We ran r2SCAN+D3(BJ) on RbScO2 (space group P4/nmm) (at 3 GPa) and found that its enthalpy difference with respect to the P63/mmc structure is 86.80 meV atom⁻¹.